Computed values

[G0W0@ωB97X-D3(BJ)//ωB97X-D3(BJ)] gaseous ZnEt(iBu), name: ethyl(isobutyl)zinc (remark: not checked against measurements): ionization energy of occupied level 14, counted from the highest, degenerate levels grouped = 16.4 eV, ionization energy of occupied level 15, counted from the highest, degenerate levels grouped = 18.4 eV, ionization energy of occupied level 16, counted from the highest, degenerate levels grouped = 19.7 eV, ionization energy of occupied level 17, counted from the highest, degenerate levels grouped = 21.4 eV, ionization energy of occupied level 18, counted from the highest, degenerate levels grouped = 22.3 eV, ionization energy of occupied level 19, counted from the highest, degenerate levels grouped = 23.5 eV
[G0W0@ωB97X-D3(BJ)//ωB97X-D3(BJ)] gaseous Si(OH)(OtBu), name: (tert-butoxo)(hydroxo)silicon (remark: not checked against measurements): ionization energy of occupied level 14, counted from the highest, degenerate levels grouped = 22.5 eV, ionization energy of occupied level 15, counted from the highest, degenerate levels grouped = 25.2 eV, ionization energy of occupied level 16, counted from the highest, degenerate levels grouped = 31.1 eV
[G0W0@ωB97X-D3(BJ)//ωB97X-D3(BJ)] gaseous ZnMe2(thf), name: dimethyl(tetrahydrofuran)zinc (remark: not checked against measurements): ionization energy of occupied level 14, counted from the highest, degenerate levels grouped = 15.7 eV, ionization energy of occupied level 15, counted from the highest, degenerate levels grouped = 15.8 eV, ionization energy of occupied level 16, counted from the highest, degenerate levels grouped = 16.1 eV, ionization energy of occupied level 17, counted from the highest, degenerate levels grouped = 17.1 eV, ionization energy of occupied level 18, counted from the highest, degenerate levels grouped = 17.6 eV, ionization energy of occupied level 19, counted from the highest, degenerate levels grouped = 20.0 eV
[G0W0@ωB97X-D3(BJ)//ωB97X-D3(BJ)] gaseous ZnEt(NCO), name: ethyl(isocyanato)zinc (remark: not checked against measurements): ionization energy of occupied level 14, counted from the highest, degenerate levels grouped = 24.3 eV, ionization energy of occupied level 15, counted from the highest, degenerate levels grouped = 28.1 eV, ionization energy of occupied level 16, counted from the highest, degenerate levels grouped = 33.0 eV
[G0W0@ωB97X-D3(BJ)//ωB97X-D3(BJ)] gaseous InMe2(OAc), name: (acetato)dimethylindium (remark: not checked against measurements): ionization energy of occupied level 14, counted from the highest, degenerate levels grouped = 23.9 eV, ionization energy of occupied level 15, counted from the highest, degenerate levels grouped = 24.1 eV, ionization energy of occupied level 16, counted from the highest, degenerate levels grouped = 24.2 eV, ionization energy of occupied level 17, counted from the highest, degenerate levels grouped = 24.4 eV, ionization energy of occupied level 18, counted from the highest, degenerate levels grouped = 29.9 eV, ionization energy of occupied level 19, counted from the highest, degenerate levels grouped = 32.9 eV
[G0W0@ωB97X-D3(BJ)//ωB97X-D3(BJ)] gaseous ZnEt(SMe), name: ethyl(methanethiolato)zinc (remark: not checked against measurements): ionization energy of occupied level 14, counted from the highest, degenerate levels grouped = 23.8 eV, ionization energy of occupied level 15, counted from the highest, degenerate levels grouped = 23.9 eV